Computed values

According to ωB97X-D3(BJ), gaseous WCl5(NMe3)⁺ (singlet, cation of: pentachloro(trimethylamine)tungsten) has a shortest W-Cl distance (center to ligand) of 2.202 Å, a longest W-Cl distance (center to ligand) of 2.249 Å, a W-N distance of 2.396 Å, a smallest Cl-W-Cl angle of 88 degrees, a largest Cl-W-Cl angle of 171 degrees and a smallest Cl-W-N angle of 82 degrees.